Computed values

According to r2SCAN meta-GGA, thortveitite-type V2Zn2O7(110) has a VBM depth below vacuum of 7.68 eV.

At the r2SCAN+rVV10 level, Cd5SeS4(11-20) (R3m, no. 160) shows a VBM depth below vacuum of 6.15 eV.